Computed values

tetragonal ScHf4TaGe4 [No. 83] was studied in DFT-r2SCAN, where its mean Bader charge (Sc) equals 1.36 e, its mean Bader charge (Hf) equals 1.25 e, its mean Bader charge (Ta) equals 0.22 e and its mean Bader charge (Ge) equals -1.64 e.